{"formula": "cubic InN", "case": "point defect Se_{In}, sublattice concentration 1/16", "xc": "PBEsol", "computed energy gap between occupied and unoccupied states [eV]": 0.000}
{"formula": "In7PAs4Sb2", "sg": "R3m", "case": "point defect V_{In}⁰ (site 1 of 7), 42-atom supercell", "xc": "HSE06", "computed energy gap between occupied and unoccupied states [eV]": 0.000}
{"formula": "InSiTe3", "sg": "P-31m", "case": "point defect Bi_{Si}, 8.33% Bi doping", "xc": "rVV10", "computed energy gap between occupied and unoccupied states [eV]": 0.000}
{"formula": "LiYB4H16", "sg": "P-42m", "case": "neutral H interstitial, 44-atom cell", "xc": "rev-vdW-DF2", "computed energy gap between occupied and unoccupied states [eV]": 1.589}
{"formula": "ZrS3", "sg": "P21/m", "case": "Ag substituting for Zr, 12.5% Ag", "xc": "HSE06+D3(BJ)", "computed energy gap between occupied and unoccupied states [eV]": 0.556, "cell spin magnetic moment [Bohr magnetons]": 1, "maximum site-projected spin moment [Bohr magnetons]": 0.178}
{"formula": "Ta2Nb6AsP7", "sg": "Pm", "case": "point defect V_{Nb}⁰ (site 6 of 6), 32-atom supercell", "xc": "BEEF-vdW", "computed energy gap between occupied and unoccupied states [eV]": 0.000}
{"formula": "In3GaAl4P8", "sg": "P3m1", "case": "point defect Ge_{Al} (site 2 of 4), sublattice concentration 1/12", "xc": "LDA", "computed energy gap between occupied and unoccupied states [eV]": 0.000}
{"formula": "phenacite-type Zn2GeO4", "case": "point defect Bi_{Ge}, sublattice concentration 1/6", "xc": "HSE06", "computed energy gap between occupied and unoccupied states [eV]": 1.303, "cell spin magnetic moment [Bohr magnetons]": 1, "maximum site-projected spin moment [Bohr magnetons]": 0.311}
{"formula": "WMo3SSe7", "sg": "Pm", "case": "point defect V_{Mo}⁰ (site 3 of 3), 24-atom supercell", "xc": "HSE06", "computed energy gap between occupied and unoccupied states [eV]": 0.000}
{"formula": "Ga3PAs2", "sg": "P3m1", "case": "neutral As vacancy (site 1 of 4), 36-atom cell", "xc": "MS1", "remark": "doubtful: the moment doesn't fit the electron count, so bands are partly filled on this k-mesh", "computed energy gap between occupied and unoccupied states [eV]": 0.000}
{"formula": "BiSb2Te3", "sg": "P-3m1", "case": "point defect S_{Te} (next to 3 Sb), sublattice concentration 1/24", "xc": "HSE06+D3(BJ)", "computed energy gap between occupied and unoccupied states [eV]": 0.120}
{"formula": "LaTaO4", "sg": "Cmc21", "case": "point defect Co_{Ta}, sublattice concentration 1/4", "xc": "optB88-vdW", "computed energy gap between occupied and unoccupied states [eV]": 0.316}
{"formula": "ordered In0.75Ga0.25Sb", "sg": "I-42m", "case": "point defect Pb_{Ga}, sublattice concentration 1/4", "xc": "r2SCAN+rVV10", "computed energy gap between occupied and unoccupied states [eV]": 0.000}
{"formula": "2H-WSe2", "sg": "P63/mmc", "case": "point defect Rh_{W}, sublattice concentration 1/8", "xc": "BEEF-vdW", "computed energy gap between occupied and unoccupied states [eV]": 0.000}
{"formula": "Sn2Ge2SeTe3", "sg": "R3m", "case": "neutral Se-on-Sn antisite (3-fold site), 32-atom cell", "xc": "WC", "computed energy gap between occupied and unoccupied states [eV]": 0.000}
{"formula": "In7PAs6", "sg": "P1", "case": "point defect Sb_{As} (site 2 of 6), sublattice concentration 1/12", "xc": "PBEsol+D3", "computed energy gap between occupied and unoccupied states [eV]": 0.029}
{"formula": "Cs2AgCuBr6", "sg": "I4/mmm", "case": "point defect Ba_{Cs}, 25% Ba doping", "xc": "LDA", "computed energy gap between occupied and unoccupied states [eV]": 0.000}
{"formula": "Sr4CaS5", "sg": "I4/mmm", "case": "neutral H interstitial, 30-atom cell", "xc": "DSH", "computed energy gap between occupied and unoccupied states [eV]": 2.417, "cell spin magnetic moment [Bohr magnetons]": 1, "maximum site-projected spin moment [Bohr magnetons]": 0.544}
{"formula": "ferroelectric LiNbO3", "sg": "R3c", "case": "point defect Pd_{Li}, sublattice concentration 1/14", "xc": "sX-LDA", "computed energy gap between occupied and unoccupied states [eV]": 2.112, "cell spin magnetic moment [Bohr magnetons]": 1, "maximum site-projected spin moment [Bohr magnetons]": 0.859}
{"formula": "Sc2SSe2", "sg": "Immm", "case": "As substituting for Se, 6.25% As", "xc": "r2SCAN", "remark": "doubtful: the cells may be in different spin or electronic states, so their differences needn't come from the stated change", "computed energy gap between occupied and unoccupied states [eV]": 0.000}
{"formula": "MgBiO3", "sg": "R3", "case": "point defect Sc_{Mg} (site 2 of 2), sublattice concentration 1/8", "xc": "MN15-L", "computed energy gap between occupied and unoccupied states [eV]": 0.000}
{"formula": "Ga4NP2As", "sg": "Pmm2", "case": "point defect V_{As}⁰, 32-atom supercell", "xc": "HSE06", "computed energy gap between occupied and unoccupied states [eV]": 0.000}
{"formula": "Ga2Al3P3Sb2", "sg": "Imm2", "case": "point defect Ga_{P}⁰ (next to 4 Al), 30-atom supercell", "xc": "HSE06", "computed energy gap between occupied and unoccupied states [eV]": 0.000}
{"formula": "WMo3S4Se4", "sg": "P-6m2", "case": "point defect Se_{Mo}⁰ (next to 6 S), 36-atom supercell", "xc": "HSE06+D3(BJ)", "computed energy gap between occupied and unoccupied states [eV]": 0.000}
{"formula": "NaLuPd6O8", "sg": "Pm-3", "case": "neutral Pd vacancy, 32-atom cell", "xc": "r2SCAN", "computed energy gap between occupied and unoccupied states [eV]": 0.000}
{"formula": "HgCN2", "sg": "P21/c", "case": "As substituting for C, 1 in 8", "xc": "DD-r2SCANH", "computed energy gap between occupied and unoccupied states [eV]": 1.960, "cell spin magnetic moment [Bohr magnetons]": 1, "maximum site-projected spin moment [Bohr magnetons]": 0.410}
{"formula": "InBiTe2", "sg": "R3m", "case": "Cd substituting for In, 1 in 7", "xc": "HSE06", "computed energy gap between occupied and unoccupied states [eV]": 0.000}
{"formula": "CrAl", "sg": "Fd-3m", "case": "point defect Cr_{Al}⁰, 32-atom supercell", "xc": "HSE06", "remark": "doubtful", "computed energy gap between occupied and unoccupied states [eV]": 0.170, "cell spin magnetic moment [Bohr magnetons]": 3, "maximum site-projected spin moment [Bohr magnetons]": 3.516}
{"formula": "sillimanite (Al2SiO5)", "sg": "Pnma", "case": "V substituting for Si, 1 in 4", "xc": "HSE06", "computed energy gap between occupied and unoccupied states [eV]": 3.047, "cell spin magnetic moment [Bohr magnetons]": 1, "maximum site-projected spin moment [Bohr magnetons]": 0.765}
{"formula": "InGaZnO4", "sg": "R3m", "case": "point defect Se_{Ga}, sublattice concentration 1/4", "xc": "PBEsol", "computed energy gap between occupied and unoccupied states [eV]": 0.292}
{"formula": "CaScAuTe3", "sg": "P21/m", "case": "point defect Mn_{Sc}, sublattice concentration 1/4", "xc": "BEEF-vdW", "remark": "doubtful: the moment doesn't fit the electron count, so bands are partly filled on this k-mesh", "computed energy gap between occupied and unoccupied states [eV]": 0.000}
{"formula": "RbAuTe", "sg": "P6_3/mmc", "case": "rubidium-site potassium, 1/8 substitution", "xc": "HSE06", "computed energy gap between occupied and unoccupied states [eV]": 0.048}